Calculated properties

| crystal | space group | method | remark | result |
|---|---|---|---|---|
| CsNa2HSe2 | I4mm | DFT (PBE) | - | volume 28.2 Å³/atom |
| Mg2Hg2Al | I4mm | DFT (r2SCAN) | - | width of the hyperbolic range of photon energy 0.00 eV; chroma C* 2; lightness L* 93; redness a* -2; yellowness b* -1; least plasma energy over polarisations 7.57 eV |
| orthorhombic BeTiO3 | Pmc21, no. 26 | r2SCAN, of the electrons alone, at long wavelengths | - | refractive index 1.937; birefringence 0.300 |
| orthorhombic Cu2HgIn3 | Pmma, no. 51 | DFT (r2SCAN) | - | density 9.02 g/cm³; energy above competing phases 38 meV/atom; cohesive energy 2.60 eV/atom; states at Fermi level 0.34 per eV per atom |
| cubic Pd2GaAl | Fm-3m, no. 225 | DFT (PBEsol) | - | volume 14.2 Å³/atom |
| cubic Th3SnC | Pm-3m, no. 221 | DFT (r2SCAN) | - | net moment 0.00 μB/atom |
| rhombohedral BaIBr | R3m, no. 160 | r2SCAN+rVV10 | - | energy of formation -2.10 eV/atom |
| tetragonal Ba2ZrTiS6 | I4/m, no. 87 | r2SCAN+rVV10 | without LO-TO splitting | top optical phonon 433 cm-1 |